Computed values

r²SCAN+rVV10 run on Hf4NiSi in #97, substitutional Mn impurity at the Ni site, 1 in 4 (remark: doubtful: the average over energy may be far from the value at the Fermi level itself, and can even change the other way) finished: density of states within about 0.4 eV of the Fermi level = 0.968 states/eV per atom
r²SCAN+D3(BJ) run on Ti2SnS2SeTe3 in P1 finished: formation energy = -0.8 eV per atom